low-density a-InGaZnO<sub>4</sub> (ρ = 4.75 g/cm³), Ga atom (bonded to 4 O; 3.52 Å from the defect) at an O vacancy (charge +2; the missing O was bonded to 1 In and 2 Ga; nearest metals Ga at 1.9 Å, Ga at 2.0 Å, In at 2.4 Å, Ga at 3.3 Å and Ga at 3.5 Å); DFT-r2SCAN (remark: such values missed their lab check; a learned potential made the glass); nuclear quadrupole coupling constant C_Q of ⁷¹Ga -35.2 MHz; η<sub>Q</sub> 0.62